DFT results

r2SCAN run on Ti2Bi in I4/mmm finished: mean Bader basin volume (Ti) = 14.7 Å³, mean Bader basin volume (Bi) = 35.3 Å³
r2SCAN run on ordered Mg0.2Zn0.8Pt in P4/mmm finished: interband ε2 (3 eV) = 10, interband ε2 (5 eV) = 6.6